| Compound | Symmetry | System | experiment | Functional | Result |
|---|---|---|---|---|---|
| Ag2LiSbTe4 | I-42m | - | - | r2SCAN meta-GGA | formation enthalpy -0.25 eV per atom |
| Ag2Ca2SeTeF2 | P4mm, #99 | in the Sr2Ag2SeTeF2 lattice | - | PBE0 | theoretical band gap Eg 2.11 eV |
| Bi2CuAgBa2 | P-6m2, #187 | - | - | PBEsol+D3(BJ) | mean density of states in a window of roughly ±0.2 eV centred on EF 0.059 states/eV per atom |
| ZnIrMg | Imma, #74 | - | - | r2SCAN meta-GGA | mean density of states in a window of roughly ±0.2 eV centred on EF 0.515 states/eV per atom; direction-averaged Drude plasma frequency 5.087 eV; direction-averaged ρλ 11.89 10⁻¹⁶ Ω m² |
| cubic ZnSe | - | - | band gap 2.7 eV (zincblende, 298 K) | PBEsol+SOC | theoretical band gap Eg 1.05 eV |
| Sn8AuAg | C222, #21 | +1% equibiaxial strain in (100) | - | r2SCAN+SOC | mean density of states in a window of roughly ±0.2 eV centred on EF 0.426 states/eV per atom; mean biaxial stress (tension positive) 0.896 GPa |
| KNaLi2Be4SbP3 | Cm | - | - | DFT (PBEsol) | Hill-averaged shear modulus GH 27.07 GPa; polycrystalline Young's modulus (Hill) 68.01 GPa; maximum zone-centre phonon frequency ω_max of the modelled cell 673.6 cm⁻¹; Hill-averaged Poisson ratio 0.256; longitudinal wave velocity of the polycrystalline aggregate 5.623 km s⁻¹; shear sound speed (polycrystalline) 3.219 km s⁻¹ |
| AgZrHf2 | P4/mmm, #123 | - | - | DFT (PBEsol) | bulk modulus 117 GPa |
| TiGd3O | P-4m2, #115 | - | - | MACE-MPA-0 (machine-learned potential) | θD from elastic constants 250.6 K |
| TaCs3S2Se2 | Fmm2, #42 | -1% equibiaxial strain in (001) | - | MACE-MPA-0 (machine-learned potential) | energy relative to the unstrained structure 0.845 meV atom⁻¹; mean biaxial stress (tension positive) -0.348 GPa |
| AlAgS2 | R-3m, #166 | - | AlAgS2 (chalcopyrite, I-42d): band gap 3.13 eV | HISS | theoretical Eg (direct) 3.720 eV |
| TiN2O6F2 | P-3, #147 | - | - | PBEsol+DMFT | largest long-lived d-shell local moment in the paramagnetic state 0.033 μ_B; largest instantaneous d-electron local moment 1.202 μ_B |